Simulation summary

* strontium calcium oxide SrCa₂O₃ in P3̄m1, No. 164, ruthenium interstitial defect: r²SCAN, against HSE06's band edges donor transition level below the conduction band minimum 2.06 eV, acceptor transition level relative to the valence band maximum 3.87 eV, ionisation energy of the defect's deepest level with respect to the closer band edge 2.40 eV
* Ga₃Al₄SbAs₆ in R3, No. 146, hydrogen interstitial defect: r²SCAN, against HSE06's band edges donor transition level below the conduction band minimum 1.24 eV, ionisation energy of the defect's deepest level with respect to the closer band edge 0.74 eV, acceptor transition level relative to the valence band maximum 0.74 eV, formation energy of H_i⁺ at the VBM 1.21 eV
* intermetallic CsPb in I4₁/acd, No. 142, hydrogen interstitial defect: r²SCAN+rVV10, against HSE06's band edges donor transition level below the conduction band minimum 0.45 eV, acceptor transition level relative to the valence band maximum 0.32 eV, ionisation energy of the defect's deepest level with respect to the closer band edge 0.32 eV, formation energy of H_i⁺ at the VBM 0.88 eV
* ordered WSe₁.₅S₀.₅ in P6₃/mmc, No. 194, hydrogen interstitial defect: r²SCAN+rVV10, against HSE06's band edges donor transition level below the conduction band minimum 0.44 eV, acceptor transition level relative to the valence band maximum 1.42 eV, ionisation energy of the defect's deepest level with respect to the closer band edge 0.44 eV
* AlSbTe₃ in R3m, No. 160, hydrogen interstitial defect: r²SCAN+rVV10, against HSE06's band edges donor transition level below the conduction band minimum 0.77 eV, acceptor transition level relative to the valence band maximum 0.21 eV, ionisation energy of the defect's deepest level with respect to the closer band edge 0.21 eV, formation energy of H_i⁺ at the VBM 0.92 eV
* In₈Al₄SbAs₁₁ in Pm, No. 6, hydrogen interstitial defect: r²SCAN+rVV10, against HSE06's band edges donor transition level below the conduction band minimum 0.50 eV, acceptor transition level relative to the valence band maximum 0.62 eV, ionisation energy of the defect's deepest level with respect to the closer band edge 0.50 eV, formation energy of H_i⁺ at the VBM 1.23 eV
* Ba3BeO4 in R-3c, interstitial Au: r²SCAN, against HSE06's band edges donor transition level below the conduction band minimum 1.99 eV, acceptor transition level relative to the valence band maximum 2.26 eV, ionisation energy of the defect's deepest level with respect to the closer band edge 1.99 eV
* ordered Hg₀.₂₅Cd₀.₇₅Se₂ in R3̄, No. 148, hydrogen interstitial defect: r²SCAN+rVV10, against HSE06's band edges donor transition level below the conduction band minimum 0.90 eV, acceptor transition level relative to the valence band maximum 0.22 eV, ionisation energy of the defect's deepest level with respect to the closer band edge 0.22 eV, formation energy of H_i⁺ at the VBM 1.23 eV
* lanthanum molybdenum oxide LaMoO₅ in P2₁/c, No. 14, nitrogen dopant on an oxygen site: r²SCAN, against HSE06's band edges donor transition level below the conduction band minimum 2.35 eV, ionisation energy of the defect's deepest level with respect to the closer band edge 1.49 eV, acceptor transition level relative to the valence band maximum 2.24 eV, classical capture barrier 0.08 eV, photon energy at the acceptor emission maximum 0.69 eV
* calcium cadmium oxide Ca₄CdO₅ in I4/m, No. 87, yttrium dopant on a calcium site: r²SCAN+rVV10, against HSE06's band edges donor transition level below the conduction band minimum 0.16 eV, ionisation energy of the defect's deepest level with respect to the closer band edge 0.16 eV
* Ba₃In(BO₃)₃ in R3̄, No. 148, beryllium dopant on a boron site: r²SCAN, against HSE06's band edges donor transition level below the conduction band minimum 4.54 eV, acceptor transition level relative to the valence band maximum 1.32 eV, ionisation energy of the defect's deepest level with respect to the closer band edge 1.32 eV
* zinc indium telluride Zn₂In₂Te₅ in C2, No. 5, hydrogen interstitial defect: r²SCAN+rVV10, against HSE06's band edges donor transition level below the conduction band minimum 0.77 eV, acceptor transition level relative to the valence band maximum 0.96 eV, ionisation energy of the defect's deepest level with respect to the closer band edge 0.77 eV, formation energy of H_i⁺ at the VBM 0.81 eV
* Cu₂HgGeSeS₃ in Cm, No. 8, hydrogen interstitial defect: a hydrogen-like model (on r²SCAN's band mass) (remark: a hydrogen-like estimate) donor transition level below the conduction band minimum 0.01 eV, ionisation energy of the defect's deepest level with respect to the closer band edge 0.01 eV
* ZnHfSiO₄F₂ in Pna2₁, No. 33, ruthenium interstitial defect: r²SCAN, against HSE06's band edges donor transition level below the conduction band minimum 2.64 eV, acceptor transition level relative to the valence band maximum 4.72 eV, ionisation energy of the defect's deepest level with respect to the closer band edge 3.29 eV
* Hf₂NbO₂N₃ in Cmcm, No. 63, aluminum dopant on a hafnium site: r²SCAN, against HSE06's band edges donor transition level below the conduction band minimum 1.82 eV, Al acceptor level above the valence band maximum 0.72 eV, ionisation energy of the defect's deepest level with respect to the closer band edge 0.72 eV
* zinc beryllium telluride ZnBe₃Te₄ in P3m1, No. 156, hydrogen interstitial defect: r²SCAN+rVV10, against HSE06's band edges donor transition level below the conduction band minimum 2.12 eV, acceptor transition level relative to the valence band maximum 0.26 eV, ionisation energy of the defect's deepest level with respect to the closer band edge 0.26 eV, formation energy of H_i⁺ at the VBM 1.85 eV
* In3Al5O12 in Ia-3d, interstitial H: a hydrogen-like model (on r²SCAN's band mass) (remark: a hydrogen-like estimate) donor transition level below the conduction band minimum 0.03 eV, ionisation energy of the defect's deepest level with respect to the closer band edge 0.03 eV
* Be₂GeSiAs₄ in C2, No. 5, hydrogen interstitial defect: r²SCAN+rVV10, against HSE06's band edges donor transition level below the conduction band minimum 0.80 eV, acceptor transition level relative to the valence band maximum 0.72 eV, ionisation energy of the defect's deepest level with respect to the closer band edge 0.72 eV, formation energy of H_i⁺ at the VBM 1.44 eV
* barium lutetium copper selenide BaLuCuSe₃ in Cmcm, No. 63, hydrogen interstitial defect: r²SCAN, against HSE06's band edges donor transition level below the conduction band minimum 0.59 eV, acceptor transition level relative to the valence band maximum 1.19 eV, ionisation energy of the defect's deepest level with respect to the closer band edge 0.59 eV
* magnesium beryllium sulfide MgBeS₂ in Pna2₁, No. 33, phosphorus dopant on a sulfur site: r²SCAN, against HSE06's band edges donor transition level below the conduction band minimum 3.85 eV, acceptor transition level relative to the valence band maximum 1.75 eV, ionisation energy of the defect's deepest level with respect to the closer band edge 1.75 eV, photon energy at the acceptor emission maximum 2.81 eV, classical capture barrier 3.40 eV
* AgCuGaAlTe₄ in I4̄, No. 82, hydrogen interstitial defect: r²SCAN, against HSE06's band edges donor transition level below the conduction band minimum 0.74 eV, acceptor transition level relative to the valence band maximum 0.73 eV, ionisation energy of the defect's deepest level with respect to the closer band edge 0.73 eV, formation energy of H_i⁺ at the VBM 1.23 eV
* β-lithium phosphate in Pmn2₁, No. 31, hydrogen interstitial defect: r²SCAN, against HSE06's band edges donor transition level below the conduction band minimum 3.12 eV, acceptor transition level relative to the valence band maximum 4.89 eV, ionisation energy of the defect's deepest level with respect to the closer band edge 3.12 eV, defect formation energy of the +1 hydrogen interstitial at the valence band edge with respect to gaseous H₂ -1.62 eV
* ordered In₀.₅Al₀.₅Sb in I4̄2d, No. 122, hydrogen interstitial defect: r²SCAN+rVV10, against HSE06's band edges donor transition level below the conduction band minimum 0.82 eV, acceptor transition level relative to the valence band maximum 0.51 eV, ionisation energy of the defect's deepest level with respect to the closer band edge 0.51 eV, formation energy of H_i⁺ at the VBM 1.40 eV
* zinc beryllium telluride ZnBeTe₂ in Pmc2₁, No. 26, hydrogen interstitial defect: r²SCAN, against HSE06's band edges donor transition level below the conduction band minimum 1.86 eV, acceptor transition level relative to the valence band maximum 0.60 eV, ionisation energy of the defect's deepest level with respect to the closer band edge 0.60 eV, formation energy of H_i⁺ at the VBM 1.48 eV